HISS run on near-interfacial H_i defect in an a-HfO2/a-In2O3 stack, on the a-In2O3 side, 3.2 Å from interface 1, bonds: 1 O at charge +1, 1 In at charge -1 (remark: one site in one model; one charge is only metastable; not converged with the cell's size; the same calculation in HSE06 missed its lab check) finished: transition level above valence band of amorphous In2O3 (+1/-1) = 4.08 eV